The reaction O-H* + Hf(MeCp)2Me2 → O-Hf(MeCp)2Me* + CH4 (Hf(MeCp)2Me2 = dimethylbis(methylcyclopentadienyl)hafnium) at a full inhibitor layer of acetic acid (bound by AcOH + OH* → C2H3O2* + H2O; 6.7 per nm²), less one molecule per cell, on amorphous HfO2 with 6.7 OH per nm² (1.19 nm² cell) was studied in rev-vdW-DF2//r2SCAN+rVV10 (remark: not checked against measurements; a surface atom is drawn up, over an unknown barrier; one patch of a glass that a learned potential made), where its final-state energy with products adsorbed, relative to reactants at infinite separation equals -1.55 eV and its ΔE_r for non-interacting reactants going to non-interacting products equals -1.47 eV. The exchange of a host Al atom with a neighboring Al vacancy in copper dialuminide in I4/mcm (jump vector (-0.32, 0, -0.5) in fractional coordinates, jump length 3.07 Å) was studied in RPBE (remark: not checked against measurements), where its saddle-point energy relative to the initial state equals 0.95 eV.